Task: estimate the r2SCAN+rVV10 result for P42/mnm SnO2(100) on I41/amd TaBO4(110).
Answer: work of separation 1.90 J/m², shortest distance across 1.92 Å and interface dipole -0.975 eV

Task: estimate the r2SCAN+rVV10 result for orthorhombic MgB4(101) covered by cubic BP(110).
Answer: work of separation 1.90 J/m², shortest distance across 1.90 Å and interface dipole 2.03 eV

Q: What does r2SCAN+rVV10 give for Ti(0001) on top of LaScO3(100) (orthorhombic perovskite structure) (remark: this method failed a lab check: a work of adhesion's change between two substrates)?
A: The work of separation is 2.28 J/m², the work of adhesion (at most twice the metal's surface energy) is 2.28 J/m² and the contact angle is 93.0 degrees.

Task: estimate the r2SCAN+rVV10 result for P63/mmc Ti3Al(0001) on Fd-3m YNi2(111).
Answer: work of separation 3.34 J/m², shortest distance across 2.54 Å and contact potential 0.603 eV